Computed values

When the etch step (*Si)2(*SiH)SnF + HF(g) → (*Si)(*SiH)SnF2 + *SiH (HF breaking the Sn-Si back bond; Sn in place of the reacting Si atom) on dimerized Si(100)-(2×1) with one terminal Si-H bond per dimer atom (computational cell spanning 1.18 nm² in the surface plane) is calculated with r2SCAN+rVV10, the zero-point correction to the activation barrier (from the adsorbed state) is -0.16 eV, the zero-point correction to the transition-state energy (relative to the separated reactants) is -0.08 eV, the zero-point correction to the adsorption energy before reaction is 0.08 eV and the zero-point correction to the reaction energy (from the separated reactants to the product) is 0.00 eV.
When the etch step (*O)2SiF2 + HF(g) + H2O(g) → (*O)SiF3 + *OH + H2O(g) (HF breaking the Si-O back bond, with H2O as the proton's relay; once the site has reacted with 1 HF) on hydroxylated low-cristobalite SiO<sub>2</sub>(101) with 4.9 non-geminal silanols per nm² (simulation cell with a 1.63 nm² cross-section parallel to the surface) is calculated with r2SCAN+rVV10 (remark: the saddle may be that of another motion), the zero-point correction to the activation barrier (from the adsorbed state) is 0.02 eV and the zero-point correction to the transition-state energy (relative to the separated reactants) is 0.20 eV.